1. GaInS2 [R3m], constrained to the InGaSe2 lattice: HSE06@PBE theoretical band gap 1.0 eV